First-principles data

Calculations on Mg2TiGeO6 [R3, no. 146] (+0.8% uniaxial strain along [0001]) with MACE-MPA-0 (machine-learned potential) yield a strain energy of 0.452 meV per atom and a σ (uniaxial, tension positive) of 1.758 GPa.